Within ensemble Monte Carlo (on r2SCAN's valleys corrected by HSE06), AgMg2InS4 (Cm) is found to have a mean velocity of electrons over their first 50 nm at 100 kV/cm of 1.82 10⁷ cm/s and a drift velocity of electrons at 100 kV/cm of 1.82 10⁷ cm/s.

Na4CdP2 (Cc) (bands: hse06, direction: fastest, kelvin: 300, field: 100, length: 50) was studied in ensemble Monte Carlo (on r2SCAN's valleys corrected by HSE06), where its mean velocity of electrons over their first 50 nm at 100 kV/cm equals 3.14 10⁷ cm/s and its electron mobility along the field by Monte Carlo equals 840 cm²/(V s).